Calculated properties

| Compound | Symmetry | System | Method | Remark | Result |
|---|---|---|---|---|---|
| B1 MgO | - | carbon on the oxygen site, ground-state structure at each charge state q | HSE06 hybrid DFT | the supercell may bias an open shell's anisotropy; not checked against measurements | ΔEf (q = -1, EF = E_VBM) at a hydrostatic volume change ΔV/V0 = -1.5% 154 meV; ΔEf (q = -1, EF = E_VBM) at a hydrostatic volume change ΔV/V0 = +1.5% -151 meV; E_f(ε) − E_f(0) for charge state q = -1 with EF at the VBM, biaxial strain ε = -2% in the (001) plane, most favorable orientation 228 meV; E_f(ε) − E_f(0) for charge state q = -1 with EF at the VBM, biaxial strain ε = +2% in the (001) plane, most favorable orientation -300 meV; change in defect formation energy at -1% strain under uniaxial stress along [110] for charge state -1, most favorable orientation, Fermi level at the VBM 8 meV; change in defect formation energy at +1% strain under uniaxial stress along [110] for charge state -1, most favorable orientation, Fermi level at the VBM -133 meV |
| quartz (SiO2) | P3_221, no. 154 | carbon–boron defect pair (C(Si)–B(Si)), ground-state structure at each charge state q | HSE06 hybrid DFT | the pair may not be bound; not checked against measurements | ΔEf (q = -1, EF = E_VBM) at a hydrostatic volume change ΔV/V0 = -1.5% -158 meV; ΔEf (q = -1, EF = E_VBM) at a hydrostatic volume change ΔV/V0 = +1.5% 158 meV; formation energy at -2% (001) biaxial strain relative to the unstrained crystal, charge state -1, Fermi level at the valence band maximum -350 meV; formation energy at +2% (001) biaxial strain relative to the unstrained crystal, charge state -1, Fermi level at the valence band maximum 355 meV; change in defect formation energy at -1% strain under uniaxial stress along [100] for charge state -1, most favorable orientation, Fermi level at the VBM -112 meV; change in defect formation energy at +1% strain under uniaxial stress along [100] for charge state -1, most favorable orientation, Fermi level at the VBM 53 meV |
| diamond cubic Si | Fd-3m, no. 227 | indium–arsenic defect pair (In(Si)–As(Si)), ground-state structure at each charge state q | HSE06 hybrid DFT | - | change in defect formation energy at -1.5% volumetric strain under hydrostatic deformation, charge state 0 126 meV; change in defect formation energy at +1.5% volumetric strain under hydrostatic deformation, charge state 0 -124 meV; formation energy shift for q = 0 under -2% in-plane biaxial strain on (001), energetically preferred orientation 205 meV; formation energy shift for q = 0 under +2% in-plane biaxial strain on (001), energetically preferred orientation -213 meV; strain-induced shift in formation energy for the lowest-energy defect orientation, uniaxial stress along [110], -1% strain, q = 0 46 meV; strain-induced shift in formation energy for the lowest-energy defect orientation, uniaxial stress along [110], +1% strain, q = 0 -52 meV |
| 4H-SiC | - | rhodium on the silicon site, ground-state structure at each charge state q | HSE06 hybrid DFT | not checked against measurements | change in defect formation energy at -1.5% volumetric strain under hydrostatic deformation, charge state 0 112 meV; change in defect formation energy at +1.5% volumetric strain under hydrostatic deformation, charge state 0 -108 meV; formation enthalpy change of the defect in charge state 0 with -2% equibiaxial strain in the (001) plane 124 meV; formation enthalpy change of the defect in charge state 0 with +2% equibiaxial strain in the (001) plane -135 meV; strain-induced shift in formation energy for the lowest-energy defect orientation, uniaxial stress along [100], -1% strain, q = 0 23 meV; strain-induced shift in formation energy for the lowest-energy defect orientation, uniaxial stress along [100], +1% strain, q = 0 -28 meV |
| alpha-Al2O3 | R-3c | N on O's site next to a vacancy of Al, in its lowest form at each charge | HSE06 hybrid DFT | the supercell may bias an open shell's anisotropy; not checked against measurements | ΔEf (q = -1, EF = E_VBM) at a hydrostatic volume change ΔV/V0 = -1.5% 90 meV; ΔEf (q = -1, EF = E_VBM) at a hydrostatic volume change ΔV/V0 = +1.5% -105 meV; formation energy at -2% (001) biaxial strain relative to the unstrained crystal, charge state -1, Fermi level at the valence band maximum 114 meV; formation energy at +2% (001) biaxial strain relative to the unstrained crystal, charge state -1, Fermi level at the valence band maximum -474 meV; change in defect formation energy at -1% strain under uniaxial stress along [100] for charge state -1, most favorable orientation, Fermi level at the VBM -33 meV; change in defect formation energy at +1% strain under uniaxial stress along [100] for charge state -1, most favorable orientation, Fermi level at the VBM -113 meV |
| monoclinic HfO2 | P21/c | C on O's site next to Ti on Hf's site, in its lowest form at each charge | HSE06 hybrid DFT | not checked against measurements | ΔEf (q = +4, EF = E_VBM) at a hydrostatic volume change ΔV/V0 = -1.5% 79 meV; ΔEf (q = +4, EF = E_VBM) at a hydrostatic volume change ΔV/V0 = +1.5% -122 meV; formation energy at -2% (001) biaxial strain relative to the unstrained crystal, charge state +4, Fermi level at the valence band maximum -372 meV; formation energy at +2% (001) biaxial strain relative to the unstrained crystal, charge state +4, Fermi level at the valence band maximum -109 meV; ΔE^f (q = +4, EF = Ev, σ ∥ [100], ε = -1%) -30 meV; ΔE^f (q = +4, EF = Ev, σ ∥ [100], ε = +1%) 20 meV |
| ZrHfO4 | Pc, no. 7 | vacancy–nitrogen defect pair (V(O)–N(O)), atomically ordered alloy, global-minimum geometry for each charge state q | HSE06 hybrid DFT | not checked against measurements | ΔEf (q = +1, EF = E_VBM) at a hydrostatic volume change ΔV/V0 = -1.5% 28 meV; ΔEf (q = +1, EF = E_VBM) at a hydrostatic volume change ΔV/V0 = +1.5% -28 meV; formation energy at -2% (001) biaxial strain relative to the unstrained crystal, charge state +1, Fermi level at the valence band maximum -74 meV; formation energy at +2% (001) biaxial strain relative to the unstrained crystal, charge state +1, Fermi level at the valence band maximum 53 meV; ΔE^f (q = +1, EF = Ev, σ ∥ [100], ε = -1%) -11 meV; ΔE^f (q = +1, EF = Ev, σ ∥ [100], ε = +1%) 10 meV |
| hexagonal GaN | - | boron–boron defect pair (B(Ga)–B(Ga)), ground-state structure at each charge state q | HSE06 hybrid DFT | not checked against measurements | ΔEf (q = +1, EF = E_VBM) at a hydrostatic volume change ΔV/V0 = -1.5% -365 meV; ΔEf (q = +1, EF = E_VBM) at a hydrostatic volume change ΔV/V0 = +1.5% 346 meV; formation energy at -2% (001) biaxial strain relative to the unstrained crystal, charge state +1, Fermi level at the valence band maximum -606 meV; formation energy at +2% (001) biaxial strain relative to the unstrained crystal, charge state +1, Fermi level at the valence band maximum 624 meV; change in defect formation energy at -1% strain under uniaxial stress along [100] for charge state +1, most favorable orientation, Fermi level at the VBM -130 meV; change in defect formation energy at +1% strain under uniaxial stress along [100] for charge state +1, most favorable orientation, Fermi level at the VBM 60 meV |
| BN | F-43m | vacancy of B next to a vacancy of N, in its lowest form at each charge | HSE06 hybrid DFT | not checked against measurements | ΔEf (q = -1, EF = E_VBM) at a hydrostatic volume change ΔV/V0 = -1.5% -52 meV; ΔEf (q = -1, EF = E_VBM) at a hydrostatic volume change ΔV/V0 = +1.5% 32 meV; E_f(ε) − E_f(0) for charge state q = -1 with EF at the VBM, biaxial strain ε = +2% in the (001) plane, most favorable orientation -256 meV; change in defect formation energy at -1% strain under uniaxial stress along [110] for charge state -1, most favorable orientation, Fermi level at the VBM -157 meV; change in defect formation energy at +1% strain under uniaxial stress along [110] for charge state -1, most favorable orientation, Fermi level at the VBM -67 meV |
| beta-Si3N4 | - | oxygen–magnesium defect pair (O(i)–Mg(Si)), ground-state structure at each charge state q | HSE06 hybrid DFT | not checked against measurements | ΔEf (q = -2, EF = E_VBM) at a hydrostatic volume change ΔV/V0 = -1.5% 268 meV; ΔEf (q = -2, EF = E_VBM) at a hydrostatic volume change ΔV/V0 = +1.5% -272 meV; formation energy at -2% (001) biaxial strain relative to the unstrained crystal, charge state -2, Fermi level at the valence band maximum 302 meV; formation energy at +2% (001) biaxial strain relative to the unstrained crystal, charge state -2, Fermi level at the valence band maximum -366 meV; change in defect formation energy at -1% strain under uniaxial stress along [100] for charge state -2, most favorable orientation, Fermi level at the VBM -38 meV; change in defect formation energy at +1% strain under uniaxial stress along [100] for charge state -2, most favorable orientation, Fermi level at the VBM -139 meV |
| monoclinic ZrO2 | - | nickel on the zirconium site, ground-state structure at each charge state q | HSE06 hybrid DFT | the supercell may bias an open shell's anisotropy; not checked against measurements | ΔEf (q = -1, EF = E_VBM) at a hydrostatic volume change ΔV/V0 = -1.5% -41 meV; ΔEf (q = -1, EF = E_VBM) at a hydrostatic volume change ΔV/V0 = +1.5% 57 meV; formation energy at -2% (001) biaxial strain relative to the unstrained crystal, charge state -1, Fermi level at the valence band maximum -146 meV; formation energy at +2% (001) biaxial strain relative to the unstrained crystal, charge state -1, Fermi level at the valence band maximum 81 meV; ΔE^f (q = -1, EF = Ev, σ ∥ [100], ε = -1%) 20 meV; ΔE^f (q = -1, EF = Ev, σ ∥ [100], ε = +1%) -18 meV |
| diamond-cubic Ge | Fd-3m, no. 227 | hydrogen–fluorine defect pair (H(i)–F(i)), ground-state structure at each charge state q | HSE06 hybrid DFT | - | change in defect formation energy at -1.5% volumetric strain under hydrostatic deformation, charge state 0 136 meV; change in defect formation energy at +1.5% volumetric strain under hydrostatic deformation, charge state 0 -130 meV; formation energy shift for q = 0 under -2% in-plane biaxial strain on (001), energetically preferred orientation 234 meV; formation energy shift for q = 0 under +2% in-plane biaxial strain on (001), energetically preferred orientation -226 meV; strain-induced shift in formation energy for the lowest-energy defect orientation, uniaxial stress along [110], -1% strain, q = 0 43 meV; strain-induced shift in formation energy for the lowest-energy defect orientation, uniaxial stress along [110], +1% strain, q = 0 -72 meV |